Computed values

| formula | space group | method | cell volume per atom [Å³ per atom] |
|---|---|---|---|
| monoclinic Ca4Fe2KO11SbTi | P21 | r2SCAN meta-GGA | 14.0 |
| hexagonal CaSeSrTe | P63mc | r2SCAN+rVV10 | 31.3 |